Computed values

Ni at the Σ13 (431) symmetric tilt boundary with a [-111] tilt axis in bcc molybdenum, number of solute atoms per unit GB area = 0.99 nm⁻²; DFT-PBEsol (remark: the same calculation in r2SCAN missed its lab check); minimum segregation energy over all sites, relative to the most stable bulk Mo site (negative if bound): -1.00 eV